First-principles data

| formula | space group | case | functional | result |
|---|---|---|---|---|
| LaCuSb | P63/mmc | in the unit cell of LaAuSb | DFT (r2SCAN) | average distance from each atom to its closest neighbor 2.918 angstrom; average nearest-neighbor distance at the 7-coordinate Cu site 2.903 angstrom |
| Mo3GeSi5 | I4mm | +2% equibiaxial strain in (110), other strain components zero | DFT (r2SCAN) | average distance from each atom to its closest neighbor 2.616 angstrom; minimum distance from Mo to its nearest neighbors 2.616 angstrom; maximum distance from Mo to its first-shell neighbors 2.846 angstrom |
| Ta5Cu | C2/m | in the unit cell of Mo5Cu | DFT (r2SCAN) | average distance from each atom to its closest neighbor 2.592 angstrom; average nearest-neighbor distance at the 12-coordinate Ta site 2.814 angstrom |
| PuCoC2 | Amm2 | +2.25% equibiaxial strain in (001), other strain components zero | DFT (PBEsol) | average distance from each atom to its closest neighbor 1.849 angstrom; minimum distance from Pu to its nearest neighbors 2.640 angstrom; maximum distance from Pu to its first-shell neighbors 3.003 angstrom |